First-principles data

r²SCAN run on RuSnSr3O7 (I4mm) finished: N(E_F) = 0.19 per eV per atom